We ran PBE+D3(BJ) on Au2WS4 in P-42m and found that its formation energy from the elements is -0.21 eV per atom.
We ran SCAN on a substitutional Sc impurity at the Al site (site 1 of 5) in GaAl5N3P3 in Cm (1 of 15 replaced) and found that its theoretical widest band gap in the vicinity of the Fermi level is 0.610 eV and its theoretical energy separation between the highest filled and lowest empty states is 0.610 eV.